Relaxed structures from a DFT study of interstitial Be at the Sb core of the 90° Shockley partial in GaSb (F-43m)

They can include metastable forms and reference structures, such as a clean host or a free molecule. Learned potentials proposed many of the starting structures, and made any amorphous part.

The defect in the dipole's cell (BeGa288Sb288, charge +2), relaxed in r2SCAN:
577
Lattice="21.2393 -21.3152 0.0118 23.7565 21.3152 -0.032 0 0 17.3492" pbc="T T T"
Sb 22.128 -18.207 0.02
Ga 24.606 -17.313 0.018
Sb 24.485 -14.658 0.011
Sb 16.989 -14.623 0.011
Ga 19.496 -13.74 0.016
Ga 26.951 -13.731 0.004
Sb 11.884 -11.103 0.02
Sb 19.446 -11.078 0.01
Sb 26.902 -11.094 0
Ga 21.953 -10.202 0.006
Sb 21.975 -7.541 0.006
Ga 31.868 -6.777 0.01
Ga 24.481 -6.657 0
Ga 9.308 -6.628 0.018
Ga 16.977 -6.644 0
Sb 31.917 -4.156 -0.003
Sb 9.217 -3.96 0.022
Sb 17.096 -3.981 -0.005
Sb 24.592 -3.996 -0.001
Sb 39.168 -4.025 0.026
Ga 4.156 -3.109 0.023
Ga 19.644 -3.105 -0.001
Sb 19.998 -0.455 -0.001
Sb 41.363 -0.453 -0.008
Ga 38.862 0.447 0.003
Ga 1.246 0.451 0.04
Sb 22.86 3.109 -0.006
Sb 38.389 3.091 -0.015
Sb 15.526 3.234 0.001
Ga 33.12 3.83 0.024
Ga 25.388 4.008 -0.01
Ga 40.881 4.035 -0.011
Ga 18.001 4.064 -0.002
Sb 33.122 6.546 0.017
Sb 18.072 6.699 0.004
Sb 25.508 6.667 -0.005
Ga 28.033 7.537 -0.003
Ga 35.636 7.515 -0.011
Ga 20.555 7.576 -0.005
Sb 20.576 10.226 0.002
Sb 28.071 10.203 -0.003
Ga 15.604 11.07 0.022
Ga 23.066 11.114 -0.007
Ga 30.591 11.081 0.008
Sb 23.025 13.771 -0.006
Sb 30.563 13.755 -0.003
Ga 18.031 14.634 0.008
Ga 25.521 14.654 -0.009
Sb 25.412 17.314 -0.012
Ga 20.391 18.2 -0.001
Ga 34.367 -3.224 0.093
Sb 33.921 -0.632 0.1
Sb 3.784 -0.45 0.102
Ga 8.601 0.431 0.085
Sb 15.567 13.714 0.058
Ga 14.947 0.674 0.333
Ga 12.659 0.662 1.343
Be 35.457 0.484 1.638
Sb 13.225 -3.864 2.008
Sb 11.882 3.153 2.029
Sb 30.629 -11.098 2.144
Ga 13.171 -6.555 2.098
Ga 15.85 -3.046 2.143
Sb 30.901 -0.548 2.14
Ga 26.239 0.459 2.099
Sb 26.641 3.1 2.149
Ga 29.221 3.948 2.148
Ga 7.043 4.055 2.126
Ga 14.296 4.146 2.133
Ga 9.425 7.589 2.103
Sb 18.402 -18.184 2.188
Ga 20.892 -17.29 2.19
Sb 20.757 -14.637 2.182
Sb 28.193 -14.622 2.156
Ga 15.691 -13.775 2.184
Ga 23.249 -13.756 2.177
Sb 15.659 -11.092 2.173
Sb 23.194 -11.101 2.173
Ga 33.133 -10.281 2.161
Ga 10.626 -10.173 2.192
Ga 18.181 -10.199 2.182
Ga 25.682 -10.212 2.173
Sb 33.112 -7.655 2.161
Sb 25.692 -7.561 2.171
Sb 10.635 -7.473 2.182
Sb 18.207 -7.527 2.187
Ga 20.733 -6.654 2.177
Ga 28.185 -6.697 2.16
Ga 35.564 -6.717 2.24
Sb 5.46 -3.976 2.2
Sb 20.852 -3.989 2.184
Sb 28.259 -4.043 2.159
Ga 30.759 -3.227 2.16
Ga 23.376 -3.094 2.166
Ga 37.937 -3.1 2.187
Ga 7.969 -3.03 2.233
Sb 16.403 -0.428 2.243
Sb 23.696 -0.441 2.156
Sb 37.592 -0.448 2.151
Ga 18.893 0.454 2.198
Ga 42.542 0.48 2.158
Sb 34.482 2.851 2.175
Sb 4.604 3.1 2.177
Sb 19.154 3.11 2.17
Ga 37.09 3.918 2.18
Ga 21.65 4.008 2.164
Sb 29.306 6.625 2.155
Sb 36.918 6.602 2.158
Sb 21.768 6.666 2.164
Sb 14.355 6.758 2.169
Ga 31.857 7.471 2.184
Ga 16.849 7.571 2.171
Ga 24.268 7.563 2.162
Sb 16.851 10.208 2.181
Sb 24.309 10.224 2.164
Sb 31.879 10.173 2.171
Ga 19.329 11.103 2.168
Ga 26.816 11.11 2.162
Sb 19.285 13.755 2.168
Sb 26.792 13.776 2.162
Ga 21.766 14.646 2.163
Ga 29.303 14.671 2.167
Sb 21.652 17.301 2.159
Ga 24.128 18.195 2.154
Sb 23.799 20.857 2.165
Sb 35.511 -4.067 2.295
Ga 5.09 0.455 2.255
Sb 7.677 -0.365 2.419
Ga 33.342 0.245 2.68
Sb 12.669 -0.38 3.873
Ga 12.072 -2.978 4.228
Ga 10.682 4.102 4.229
Sb 24.483 -14.655 4.347
Ga 26.963 -13.771 4.34
Sb 19.451 -11.087 4.345
Sb 26.903 -11.125 4.336
Ga 29.386 -10.26 4.319
Ga 14.393 -10.164 4.332
Ga 21.956 -10.21 4.342
Sb 21.977 -7.551 4.341
Sb 29.369 -7.629 4.327
Sb 14.406 -7.469 4.305
Ga 31.87 -6.86 4.329
Ga 24.476 -6.66 4.338
Sb 31.85 -4.244 4.328
Sb 24.584 -4.004 4.333
Sb 39.198 -4.018 4.332
Ga 19.608 -3.083 4.349
Ga 27.086 -3.123 4.329
Sb 27.309 -0.466 4.323
Sb 41.358 -0.443 4.323
Ga 29.783 0.431 4.301
Ga 1.262 0.46 4.344
Ga 38.853 0.486 4.259
Sb 30.458 3.023 4.335
Sb 15.445 3.105 4.278
Sb 22.87 3.111 4.331
Sb 8.21 3.222 4.328
Ga 17.929 3.992 4.331
Ga 25.399 4.008 4.316
Ga 40.896 4.036 4.329
Sb 18.04 6.649 4.337
Sb 10.66 6.733 4.258
Sb 25.521 6.673 4.323
Ga 20.529 7.543 4.33
Ga 35.637 7.495 4.335
Ga 13.136 7.599 4.337
Ga 28.047 7.554 4.315
Sb 13.122 10.223 4.339
Sb 20.561 10.199 4.33
Sb 28.094 10.228 4.323
Ga 15.614 11.071 4.347
Ga 23.051 11.097 4.332
Ga 30.62 11.125 4.326
Sb 23.013 13.755 4.331
Sb 30.626 13.818 4.326
Ga 18.045 14.64 4.332
Ga 25.508 14.64 4.328
Sb 25.39 17.299 4.326
Ga 20.416 18.208 4.328
Sb 22.136 -18.202 4.36
Ga 24.614 -17.305 4.358
Sb 16.996 -14.627 4.352
Ga 19.502 -13.745 4.35
Sb 11.882 -11.118 4.353
Ga 16.95 -6.609 4.354
Ga 9.389 -6.51 4.358
Sb 17.038 -3.934 4.364
Sb 9.412 -3.797 4.362
Ga 4.124 -3.123 4.357
Sb 3.769 -0.461 4.361
Sb 19.969 -0.433 4.423
Ga 15.152 0.433 4.393
Ga 22.513 0.461 4.36
Sb 38.395 3.113 4.362
Ga 33.134 3.762 4.394
Sb 33.125 6.499 4.351
Sb 15.586 13.707 4.365
Ga 34.265 -3.312 4.513
Ga 8.789 0.655 4.686
Sb 33.77 -0.739 5.137
Ga 11.072 0.645 5.697
Sb 31.105 -0.69 6.29
Sb 37.73 -0.484 6.43
Sb 11.831 3.134 6.377
Ga 9.433 7.573 6.445
Sb 18.392 -18.195 6.538
Ga 20.884 -17.298 6.534
Sb 20.751 -14.643 6.525
Sb 28.191 -14.614 6.525
Ga 23.245 -13.764 6.52
Ga 15.716 -13.735 6.516
Sb 15.676 -11.067 6.499
Sb 23.189 -11.107 6.514
Sb 30.632 -11.105 6.486
Ga 33.12 -10.253 6.518
Ga 10.626 -10.178 6.519
Ga 18.195 -10.192 6.511
Ga 25.678 -10.222 6.503
Sb 25.685 -7.573 6.506
Sb 33.109 -7.626 6.522
Sb 10.633 -7.481 6.522
Sb 18.222 -7.529 6.506
Ga 20.743 -6.655 6.508
Ga 28.179 -6.722 6.5
Ga 13.165 -6.558 6.493
Sb 28.227 -4.079 6.504
Sb 5.434 -4.009 6.515
Sb 20.863 -3.995 6.504
Sb 13.212 -3.864 6.481
Ga 30.715 -3.291 6.484
Ga 37.974 -3.151 6.504
Ga 7.931 -3.055 6.511
Ga 23.386 -3.099 6.505
Sb 23.712 -0.448 6.522
Ga 26.209 0.484 6.51
Ga 42.573 0.472 6.483
Sb 4.601 3.114 6.518
Sb 19.128 3.1 6.505
Sb 26.627 3.12 6.491
Ga 14.314 4.006 6.464
Ga 21.639 3.996 6.494
Ga 29.19 3.995 6.478
Ga 37.078 4.003 6.533
Ga 7.053 4.065 6.524
Sb 14.337 6.656 6.485
Sb 21.761 6.659 6.499
Sb 29.291 6.657 6.489
Sb 36.963 6.664 6.505
Ga 16.819 7.542 6.501
Ga 24.266 7.55 6.492
Ga 31.842 7.489 6.495
Sb 16.84 10.189 6.513
Sb 24.304 10.211 6.497
Sb 31.874 10.185 6.49
Ga 19.324 11.08 6.496
Ga 26.813 11.091 6.493
Sb 19.29 13.731 6.488
Sb 26.78 13.756 6.494
Ga 21.767 14.644 6.5
Ga 29.289 14.643 6.489
Sb 21.66 17.302 6.497
Ga 24.137 18.202 6.5
Sb 23.855 20.871 6.504
Ga 35.598 -6.797 6.562
Sb 35.576 -4.166 6.613
Ga 15.803 -3.008 6.555
Sb 7.343 -0.438 6.619
Ga 4.864 0.453 6.567
Ga 18.665 0.458 6.583
Sb 34.562 3.046 6.609
Sb 16.066 -0.347 6.738
Ga 35.304 0.495 6.919
Sb 11.066 -0.416 8.21
Ga 30.087 0.447 8.548
Sb 14.44 -7.514 8.642
Ga 11.717 -3.011 8.556
Sb 27.511 -0.457 8.597
Ga 38.905 0.423 8.593
Sb 30.473 3.082 8.625
Ga 10.697 4.083 8.56
Sb 10.65 6.71 8.612
Ga 13.137 7.553 8.648
Sb 22.138 -18.205 8.704
Ga 24.614 -17.306 8.698
Sb 16.98 -14.634 8.691
Sb 24.494 -14.649 8.688
Ga 19.489 -13.746 8.693
Ga 26.961 -13.718 8.68
Sb 11.883 -11.098 8.695
Sb 19.443 -11.083 8.687
Sb 26.92 -11.076 8.676
Ga 14.404 -10.192 8.67
Ga 21.951 -10.204 8.682
Ga 29.413 -10.212 8.655
Sb 29.423 -7.567 8.667
Sb 21.975 -7.542 8.682
Ga 24.482 -6.656 8.677
Ga 31.917 -6.71 8.685
Ga 9.307 -6.628 8.69
Ga 16.975 -6.644 8.677
Sb 31.962 -4.061 8.683
Sb 39.207 -4.088 8.655
Sb 9.215 -3.96 8.696
Sb 17.095 -3.981 8.671
Sb 24.593 -3.994 8.678
Ga 4.157 -3.114 8.702
Ga 19.641 -3.103 8.677
Ga 27.102 -3.101 8.669
Sb 19.994 -0.452 8.68
Sb 41.399 -0.461 8.653
Ga 1.267 0.453 8.741
Ga 22.502 0.468 8.668
Sb 8.274 3.106 8.664
Sb 22.86 3.114 8.668
Sb 38.367 3.058 8.69
Sb 15.526 3.233 8.675
Ga 33.075 3.905 8.705
Ga 25.389 4.014 8.662
Ga 40.861 4.023 8.677
Ga 18 4.068 8.671
Sb 33.107 6.595 8.675
Sb 18.07 6.703 8.673
Sb 25.507 6.671 8.667
Ga 28.033 7.539 8.666
Ga 35.635 7.523 8.667
Ga 20.555 7.579 8.667
Sb 13.126 10.181 8.655
Sb 20.573 10.229 8.672
Sb 28.07 10.205 8.667
Ga 15.612 11.047 8.689
Ga 23.066 11.111 8.667
Ga 30.593 11.074 8.665
Sb 15.585 13.683 8.724
Sb 23.024 13.767 8.67
Sb 30.563 13.75 8.663
Ga 18.055 14.585 8.66
Ga 25.522 14.65 8.667
Sb 25.413 17.31 8.668
Ga 20.409 18.187 8.666
Ga 34.465 -3.264 8.825
Sb 3.798 -0.453 8.791
Ga 8.599 0.429 8.762
Ga 14.946 0.674 9.008
Sb 35.006 -0.687 9.324
Ga 12.658 0.661 10.016
Sb 37.613 -0.652 10.637
Sb 13.225 -3.86 10.683
Sb 11.882 3.151 10.703
Sb 28.192 -14.623 10.831
Sb 15.651 -11.103 10.848
Sb 23.199 -11.097 10.846
Sb 30.626 -11.103 10.82
Ga 33.127 -10.291 10.832
Ga 25.688 -10.203 10.846
Sb 33.109 -7.666 10.835
Sb 25.708 -7.55 10.843
Ga 28.202 -6.675 10.832
Ga 13.171 -6.55 10.772
Sb 28.293 -4.018 10.832
Ga 38.001 -3.267 10.844
Ga 23.377 -3.091 10.843
Ga 15.849 -3.044 10.819
Sb 31.08 -0.503 10.776
Sb 23.713 -0.439 10.829
Ga 26.265 0.462 10.779
Ga 42.516 0.47 10.843
Sb 19.154 3.116 10.843
Sb 26.638 3.107 10.821
Ga 36.943 3.861 10.837
Ga 21.651 4.014 10.84
Ga 29.211 3.962 10.829
Ga 7.045 4.054 10.802
Ga 14.296 4.143 10.807
Sb 29.302 6.637 10.829
Sb 36.892 6.57 10.829
Sb 21.766 6.673 10.841
Sb 14.356 6.754 10.843
Ga 9.423 7.584 10.777
Ga 16.851 7.565 10.846
Ga 24.269 7.564 10.838
Sb 24.308 10.224 10.841
Sb 31.873 10.197 10.841
Ga 19.332 11.097 10.845
Ga 26.817 11.108 10.837
Sb 19.286 13.745 10.848
Sb 26.791 13.773 10.839
Ga 21.765 14.638 10.84
Ga 29.304 14.662 10.841
Sb 21.65 17.294 10.837
Ga 24.125 18.191 10.834
Sb 18.4 -18.192 10.864
Ga 20.89 -17.291 10.867
Sb 20.756 -14.638 10.857
Ga 15.662 -13.791 10.857
Ga 23.248 -13.754 10.851
Ga 10.625 -10.163 10.864
Ga 18.173 -10.205 10.856
Sb 10.635 -7.467 10.855
Sb 18.205 -7.531 10.862
Ga 35.586 -6.825 10.93
Ga 20.731 -6.655 10.851
Sb 5.461 -3.983 10.877
Sb 20.853 -3.989 10.859
Ga 30.79 -3.163 10.852
Ga 7.968 -3.032 10.909
Sb 16.401 -0.426 10.919
Ga 5.096 0.454 10.941
Ga 18.889 0.46 10.876
Sb 34.293 3.008 10.917
Sb 4.608 3.098 10.855
Ga 31.844 7.505 10.856
Sb 16.854 10.199 10.858
Sb 23.783 20.853 10.85
Sb 35.562 -4.198 11.007
Sb 7.68 -0.368 11.098
Ga 33.534 0.447 11.185
Sb 12.668 -0.379 12.548
Ga 12.072 -2.977 12.904
Ga 29.888 0.421 12.931
Ga 38.648 0.449 12.944
Ga 10.682 4.098 12.904
Sb 10.659 6.728 12.931
Sb 22.138 -18.205 13.032
Ga 24.615 -17.305 13.031
Sb 24.483 -14.655 13.021
Sb 16.976 -14.647 13.02
Ga 19.486 -13.757 13.021
Ga 26.963 -13.768 13.014
Sb 11.884 -11.104 13.026
Sb 19.445 -11.096 13.018
Sb 26.904 -11.122 13.01
Ga 29.387 -10.254 12.993
Ga 14.394 -10.156 13.004
Ga 21.952 -10.213 13.014
Sb 21.981 -7.552 13.012
Sb 29.374 -7.621 13
Sb 14.408 -7.463 12.979
Ga 31.874 -6.847 13
Ga 24.481 -6.656 13.007
Ga 16.952 -6.605 13.027
Ga 9.39 -6.509 13.034
Sb 31.877 -4.23 12.997
Sb 39.202 -4.058 13.049
Sb 24.597 -3.998 13.003
Sb 17.039 -3.932 13.038
Sb 9.413 -3.797 13.038
Ga 4.122 -3.127 13.033
Ga 19.609 -3.08 13.022
Ga 27.1 -3.107 12.995
Sb 3.76 -0.465 13.038
Sb 27.383 -0.454 12.982
Sb 41.227 -0.463 12.951
Ga 1.248 0.455 13.024
Ga 22.521 0.462 13.03
Sb 30.441 3.047 13.018
Sb 15.446 3.106 12.954
Sb 22.872 3.113 13.005
Sb 38.332 3.099 12.994
Sb 8.211 3.219 13.003
Ga 17.93 3.994 13.007
Ga 25.402 4.007 12.997
Ga 40.855 4.009 12.986
Sb 18.04 6.65 13.016
Sb 25.523 6.672 13
Ga 20.528 7.548 13.01
Ga 35.635 7.513 13.002
Ga 13.134 7.592 13.01
Ga 28.048 7.555 12.997
Sb 13.118 10.214 13.01
Sb 20.558 10.205 13.016
Sb 28.094 10.228 13.001
Ga 15.618 11.035 13.035
Ga 23.05 11.097 13.01
Ga 30.62 11.126 13.01
Sb 23.009 13.755 13.012
Sb 30.626 13.818 13.005
Ga 18.046 14.608 13.027
Ga 25.506 14.637 13.006
Sb 25.386 17.297 13.005
Ga 20.403 18.2 13.002
Sb 19.975 -0.431 13.094
Ga 15.15 0.434 13.068
Ga 33.05 3.913 13.078
Sb 33.097 6.6 13.054
Sb 15.594 13.663 13.071
Ga 34.295 -3.283 13.155
Ga 8.793 0.653 13.364
Sb 33.808 -0.686 13.596
Ga 11.074 0.645 14.374
Sb 31.173 -0.681 14.956
Ga 42.48 0.459 15.132
Sb 11.832 3.135 15.053
Ga 14.315 4.007 15.139
Ga 9.431 7.569 15.117
Sb 18.378 -18.198 15.191
Ga 20.875 -17.304 15.196
Sb 20.744 -14.647 15.194
Sb 28.188 -14.617 15.198
Ga 23.24 -13.766 15.191
Ga 15.718 -13.73 15.186
Sb 15.678 -11.062 15.169
Sb 23.187 -11.108 15.186
Sb 30.627 -11.111 15.159
Ga 33.116 -10.261 15.187
Ga 10.626 -10.176 15.197
Ga 18.197 -10.19 15.183
Ga 25.676 -10.22 15.175
Sb 25.686 -7.569 15.177
Sb 33.095 -7.639 15.194
Sb 10.635 -7.479 15.199
Sb 18.225 -7.528 15.178
Ga 35.578 -6.793 15.237
Ga 20.746 -6.653 15.178
Ga 28.178 -6.709 15.169
Ga 13.167 -6.556 15.168
Sb 28.24 -4.063 15.169
Sb 5.435 -4.01 15.191
Sb 20.868 -3.993 15.174
Sb 13.214 -3.863 15.156
Ga 30.736 -3.286 15.156
Ga 37.936 -3.162 15.199
Ga 7.932 -3.056 15.186
Ga 23.392 -3.098 15.173
Ga 15.804 -3.007 15.229
Sb 37.66 -0.496 15.196
Sb 23.731 -0.448 15.183
Ga 4.866 0.451 15.236
Ga 26.237 0.474 15.163
Sb 4.601 3.112 15.19
Sb 19.13 3.099 15.181
Sb 26.628 3.115 15.174
Sb 34.544 3.093 15.217
Ga 21.64 3.994 15.17
Ga 29.187 3.993 15.164
Ga 37.063 4.019 15.185
Ga 7.053 4.064 15.198
Sb 14.336 6.657 15.161
Sb 21.762 6.658 15.176
Sb 29.292 6.657 15.175
Sb 36.965 6.678 15.17
Ga 16.82 7.538 15.185
Ga 24.268 7.548 15.169
Ga 31.834 7.514 15.213
Sb 16.84 10.183 15.207
Sb 24.305 10.21 15.174
Sb 31.87 10.202 15.189
Ga 19.32 11.087 15.186
Ga 26.814 11.09 15.172
Sb 19.281 13.741 15.196
Sb 26.781 13.755 15.171
Ga 21.758 14.65 15.179
Ga 29.289 14.642 15.167
Sb 21.646 17.31 15.179
Ga 24.126 18.204 15.174
Sb 23.794 20.868 15.16
Sb 35.536 -4.164 15.284
Sb 7.344 -0.439 15.294
Ga 18.667 0.457 15.255
Sb 16.067 -0.346 15.411
Ga 35.242 0.538 15.448
Sb 11.068 -0.415 16.886
Ga 11.719 -3.011 17.231
Ga 30.079 0.434 17.178
Ga 10.697 4.085 17.235
Ga 14.405 -10.194 17.342
Ga 29.393 -10.24 17.328
Sb 29.381 -7.605 17.339
Sb 14.441 -7.515 17.315
Ga 27.098 -3.102 17.336
Sb 27.496 -0.459 17.28
Ga 22.51 0.462 17.33
Sb 8.275 3.108 17.338
Sb 30.492 3.067 17.305
Sb 10.65 6.713 17.286
Ga 13.137 7.559 17.324
Sb 13.124 10.188 17.33
